Computed values

Compound & Functional & Remark & Result \\
\hline
film of La$_{2}$Zr$_{2}$O$_{7}$(110) (Fd$\bar{3}$m) on ScNiSb(110) (F$\bar{4}$3m) & r2SCAN+rVV10 with HSE06 band edges & - & VBM of La$_{2}$Zr$_{2}$O$_{7}$ relative to ScNiSb -3.89 eV; CBM of La$_{2}$Zr$_{2}$O$_{7}$ relative to ScNiSb 1.30 eV \\
WS$_{2}$ monolayer contacted by Pt(110) & r2SCAN+rVV10 with HSE06 band edges & this method failed a lab check: a barrier's change between two contacts, against spectra & Schottky barrier height for electrons 0.994 eV; Schottky barrier height for holes 1.07 eV \\
Ru(10$\bar{1}$1) (P6$_{3}$/mmc)/Ga$_{2}$O$_{3}$(01$\bar{1}$2) (R$\bar{3}$c) & r2SCAN+rVV10 & - & closest atomic contact across the interface 2.05 Å; interface dipole potential -0.0404 eV \\
film of CaMg$_{2}$Sb$_{2}$(0001) (P$\bar{3}$m1) on Cs$_{2}$GeF$_{6}$(111) (Fm$\bar{3}$m) & r2SCAN+rVV10 with HSE06 band edges & - & VBM of CaMg$_{2}$Sb$_{2}$ relative to Cs$_{2}$GeF$_{6}$ 7.01 eV; CBM of CaMg$_{2}$Sb$_{2}$ relative to Cs$_{2}$GeF$_{6}$ -0.610 eV \\
Pnma GdScO3(001) on F-43m BAs(110) & r2SCAN+rVV10 & - & work of interfacial separation 2.40 J/m^2; closest atomic contact across the interface 1.43 Å; interface dipole potential -3.38 eV \\
PbHfO3/SrHfO3 on Sr0.5Pb0.5HfO3(001) & a dielectric-dependent hybrid + SOC & this method failed a lab check: barrier for electrons & CBM of SrHfO$_{3}$ relative to PbHfO$_{3}$ 1.62 eV \\
YGe$_{3}$(001) (Cmcm)/PtTe(0001) (R$\bar{3}$m) & r2SCAN+rVV10 & - & work of interfacial separation 1.07 J/m^2; closest atomic contact across the interface 2.69 Å; contact potential V$_{c}$ -0.769 eV \\
P6222 TaGe2(0001) on P63mc KSnAs(10-10) & r2SCAN+rVV10 & this method failed a lab check: work of separation & work of interfacial separation 1.07 J/m^2 \\
Pb(111) (Fm$\bar{3}$m)/Th(111) (Fm$\bar{3}$m) & r2SCAN+rVV10 & - & work of interfacial separation 1.80 J/m^2; closest atomic contact across the interface 3.45 Å; contact potential V$_{c}$ 0.0789 eV \\
PtS$_{2}$(0001) (P$\bar{3}$m1)/Al$_{4}$CO$_{4}$(110) (Cmc2$_{1}$) & r2SCAN+rVV10 & - & work of interfacial separation 0.307 J/m^2; closest atomic contact across the interface 2.53 Å; interface dipole potential -0.394 eV \\
P63/mmc Al5C3N(0001) on Fm-3m CaS(100) & r2SCAN+rVV10 & - & work of interfacial separation 0.618 J/m^2; closest atomic contact across the interface 2.49 Å; interface dipole potential 0.676 eV \\
Nb$_{2}$O$_{5}$(100) (C2/c)/ZnF$_{2}$(101) (P4$_{2}$/mnm) & r2SCAN+rVV10 & - & work of interfacial separation 2.06 J/m^2; closest atomic contact across the interface 2.00 Å; interface dipole potential 0.0858 eV \\